Calculated properties

crystal  symmetry  case  method  remark  DOS near EF (about ±0.4 eV) [states/eV per atom]
1T-PtSe2  P-3m1, No. 164  neutral Se antisite on the Pt site (SePt), under +1.5% of biaxial strain in the (0001) plane, 27-atom cell  PBE+D3(BJ)  doubtful: the average over energy may be far from the value at the Fermi level itself, and can even change the other way  0.352